First-principles data

With r2SCAN+D3(BJ)-ATM, we obtain for Ga<sub>2</sub>P<sub>3</sub>ScZr<sub>6</sub> in No. 12 an average volume per atom of 20.1 Å^3/atom.